Simulation summary

The reaction Hf(dmae)3* + F* → Hf vacancy + HfF(dmae)3(g) (dmae = 2-dimethylaminoethoxide) at a top Hf atom (originally bonded to 6 F) on (100) HfF₄ surface (1.52 nm² cell) was studied in HSE06-D3(BJ)//r2SCAN+rVV10 (remark: not checked against measurements; a state may be metastable), where its desorption energy (E_des) of the etch product equals 4.06 eV. Within r2SCAN+rVV10, the reaction La(OH)3* → La vacancy + La(OH)3(g) at a top La atom (originally bonded to 9 F) on LaF3(0001) (1.33 nm² cell) (remark: not checked against measurements) is found to have a desorption energy (E_des) of the etch product of 6.53 eV. Within RPBE//r2SCAN+rVV10, the reaction Ga(OCH3)* + 2 F* → Ga vacancy + GaF2(OCH3)(g) at a top Ga atom (originally bonded to 6 F) on GaF₃(01-12) (6-fold coordinated site) (2.01 nm² cell) (remark: not checked against measurements; a state may be metastable) is found to have a desorption energy (E_des) of the etch product of 2.24 eV. The reaction Si(HCOO)4* + 4 H* (on O) → Si vacancy holding 4 H + Si(HCOO)4(g) at a top Si atom (originally bonded to 4 O) on a-SiO₂ with 1.4 free OH/nm² (1.45 nm² cell) was studied in r2SCAN+rVV10 (remark: not checked against measurements; a state may be metastable; another Si also takes a fifth neighbour, which the equation doesn't show; one patch of a glass that a learned potential made; the site is in a strained three-membered ring; the surface is metastable, as it has a lower form), where its desorption energy (E_des) of the etch product equals 2.25 eV. The reaction ScI3* → Sc vacancy + ScI3(g) at a top Sc atom (originally bonded to 6 F) on ScF₃(100) (6-fold coordinated site) (1.62 nm² cell) was studied in rev-vdW-DF2//r2SCAN+rVV10 (remark: not checked against measurements; a state may be metastable; includes a rearrangement of the surface; the vacancy's form may be peculiar to r2SCAN+rVV10), where its desorption energy (E_des) of the etch product equals 3.64 eV. Within RPBE//r2SCAN+rVV10, the reaction SnBr3* + F* → Sn vacancy + SnFBr3(g) at a top Sn atom (originally bonded to 6 F) on (001) SnF₄ surface (1.65 nm² cell) (remark: not checked against measurements; a state may be metastable) is found to have a desorption energy (E_des) of the etch product of -0.29 eV. The reaction Sr(OiPr)2* → Sr vacancy + Sr(OiPr)2(g) at a top Sr atom (originally bonded to 7 F) on (111) SrF₂ surface (1.29 nm² cell) was studied in ωB97M-V//r2SCAN+rVV10 (remark: not checked against measurements), where its desorption energy (E_des) of the etch product equals 6.91 eV. The reaction Mg(THF)* + 2 F* → Mg vacancy + MgF2(THF)(g) at a top Mg atom (originally bonded to 5 F) on (110) MgF₂ surface (1.58 nm² cell) was studied in ωB97M-V//r2SCAN+rVV10 (remark: not checked against measurements), where its desorption energy (E_des) of the etch product equals 6.09 eV.